bare α-quartz SiO2(0001), closed by siloxane bridges, etch step (*O)4Si + HF(g) + H2O(g) → (*O)3SiF + *OH + H2O(g) (HF breaking the Si-O back bond, with H2O as the proton's relay), 1.44 nm² cell by HSE06-D3(BJ)//r²SCAN+rVV10 with a CCSD(T) cluster correction (remark: not checked against measurements) -> ΔE_ads of the co-adsorbed reactant pair (negative if favorable) -0.70 eV
H-Si(110) surface with each top Si atom singly terminated, etch step (*Si)(*SiH)2SiH + HF(g) + HF(g) → (*Si)(*SiH)2SiF + HF(g) + H2(g) (HF replacing H, with a second HF as the proton's relay), simulation box with 1.25 nm² in-plane area by HSE06-D3(BJ)//r²SCAN+rVV10 with a ωB97M-V cluster correction (remark: not checked against measurements) -> ΔE_ads of the co-adsorbed reactant pair (negative if favorable) -0.43 eV, reaction energy ΔE_r (free reactants → free products) -0.93 eV, reaction energy from separated reactants to adsorbed products -1.26 eV, product desorption energy (total for both gas molecules) 0.32 eV